With GGA-PBE, we obtain for CoNi2B3 (C2/m, monoclinic) a mean distance from Co to its 7 nearest neighbours of 2.133 Å.